Computed values

- HfN₂Zr (#123): SevenNet-l3i5 (machine-learned potential) alloy formation enthalpy from the Fm-3m parent compounds ZrN and HfN 1.026 meV per atom